First-principles data

Compound, Symmetry, Method, Result
Ti2PtAl, Immm, r²SCAN, Vzz(Ti) -1.08 ×10²¹ V/m²; asymmetry parameter of the electric field gradient at Ti 0.27; magnitude of CQ(Ti) 6.44 MHz; highest NQR transition frequency for Ti 1.37 MHz; Vzz(Al) -2.28 ×10²¹ V/m²; asymmetry parameter of the electric field gradient at Al 0.50
Pd5Pt5Cu2, "C2/m, monoclinic", r²SCAN, Vzz(Cu) -0.62 ×10²¹ V/m²; asymmetry parameter of the electric field gradient at Cu 0.93; magnitude of CQ(Cu) 3.32 MHz; highest NQR transition frequency for Cu 1.89 MHz
Na2CaRuO4, "Imma, orthorhombic", r²SCAN, Vzz(Ca) -3.90 ×10²¹ V/m²; asymmetry parameter of the electric field gradient at Ca 0.98; magnitude of CQ(Ca) 3.85 MHz; highest NQR transition frequency for Ca 0.740 MHz; Vzz(Ru) 7.02 ×10²¹ V/m²; asymmetry parameter of the electric field gradient at Ru 0.04
Sr2Ti2SbAsOF2, "I4mm, tetragonal", r²SCAN, Vzz(O) -1.20 ×10²¹ V/m²; asymmetry parameter of the electric field gradient at O 0.09; magnitude of CQ(O) 0.741 MHz; highest NQR transition frequency for O 0.222 MHz; Vzz(F) 0.81 ×10²¹ V/m²; asymmetry parameter of the electric field gradient at F 0.24
K3BiTe3, P213, r2SCAN+rVV10, Vzz(Bi) -20.2 ×10²¹ V/m²; asymmetry parameter of the electric field gradient at Bi 0.00; magnitude of CQ(Bi) 206 MHz; highest NQR transition frequency for Bi 34.3 MHz; Vzz(Te) 52.5 ×10²¹ V/m²; asymmetry parameter of the electric field gradient at Te 0.16
Sc3Hf5P8, "R-3m, rhombohedral", r²SCAN, Vzz(Sc) -0.35 ×10²¹ V/m²; asymmetry parameter of the electric field gradient at Sc 0.48; magnitude of CQ(Sc) 1.84 MHz; highest NQR transition frequency for Sc 0.386 MHz
LiMoO2(AsO4), "Pna2_1, orthorhombic", r²SCAN, Vzz(Li) -0.071 ×10²¹ V/m²; asymmetry parameter of the electric field gradient at Li 0.96; magnitude of CQ(Li) 0.068 MHz; highest NQR transition frequency for Li 0.039 MHz; Vzz(Mo) 11.2 ×10²¹ V/m²; asymmetry parameter of the electric field gradient at Mo 0.66
Sc4NiGe8, "Pmm2, orthorhombic", r²SCAN, Vzz(Ni) 0.83 ×10²¹ V/m²; asymmetry parameter of the electric field gradient at Ni 0.26; magnitude of CQ(Ni) 3.27 MHz; highest NQR transition frequency for Ni 1.65 MHz
Ta2WCr, P4/mmm, r²SCAN, Vzz(W) 1.57 ×10²¹ V/m²; asymmetry parameter of the electric field gradient at W 0.00; Vzz(Cr) -0.50 ×10²¹ V/m²; asymmetry parameter of the electric field gradient at Cr 0.00; magnitude of CQ(Cr) 1.80 MHz; highest NQR transition frequency for Cr 0.898 MHz
cobalt sulfarsenide, "P2_13, cubic", r²SCAN, Vzz(Co) -3.15 ×10²¹ V/m²; asymmetry parameter of the electric field gradient at Co 0.00; magnitude of CQ(Co) 32.0 MHz; highest NQR transition frequency for Co 6.86 MHz; Vzz(As) 25.7 ×10²¹ V/m²; asymmetry parameter of the electric field gradient at As 0.00
SrSn2Sb, "P4/mmm, tetragonal", r2SCAN+rVV10, Vzz(Sr) 1.99 ×10²¹ V/m²; asymmetry parameter of the electric field gradient at Sr 0.00; magnitude of CQ(Sr) 14.7 MHz; highest NQR transition frequency for Sr 2.45 MHz; Vzz(Sn) 12.8 ×10²¹ V/m²; asymmetry parameter of the electric field gradient at Sn 0.90
Cu2ZrSeS2, C2/m, r²SCAN, Vzz(Zr) -4.18 ×10²¹ V/m²; asymmetry parameter of the electric field gradient at Zr 0.71; magnitude of CQ(Zr) 17.8 MHz; highest NQR transition frequency for Zr 4.94 MHz; Vzz(Se) -12.2 ×10²¹ V/m²; asymmetry parameter of the electric field gradient at Se 0.70
Sr3IrZn, "Pmmn, orthorhombic", r²SCAN, Vzz(Zn) -6.00 ×10²¹ V/m²; asymmetry parameter of the electric field gradient at Zn 0.26; magnitude of CQ(Zn) 17.7 MHz; highest NQR transition frequency for Zn 5.24 MHz
orthorhombic perovskite HoGaO3, -, r²SCAN, Vzz(Ga) 1.88 ×10²¹ V/m²; asymmetry parameter of the electric field gradient at Ga 0.48; magnitude of CQ(Ga) 7.79 MHz; highest NQR transition frequency for Ga 4.04 MHz
ZrMn2Pt9, P4/mmm, r²SCAN, Vzz(Zr) -0.80 ×10²¹ V/m²; asymmetry parameter of the electric field gradient at Zr 0.00; magnitude of CQ(Zr) 3.42 MHz; highest NQR transition frequency for Zr 1.03 MHz; Vzz(Mn) 0.03 ×10²¹ V/m²
NaBeCl3, "P-1, triclinic", r2SCAN+rVV10, Vzz(Na) 0.65 ×10²¹ V/m²; asymmetry parameter of the electric field gradient at Na 0.70; magnitude of CQ(Na) 1.62 MHz; highest NQR transition frequency for Na 0.875 MHz; Vzz(Be) -0.26 ×10²¹ V/m²; asymmetry parameter of the electric field gradient at Be 0.90